Calculated properties

Formula & Case & Method & Electron affinity (EA) [eV] \\
\hline
zinc-blende SiGe & (110) surface, 11.9 Å layer with hydrogen surface passivation & PW91 & 3.5 \\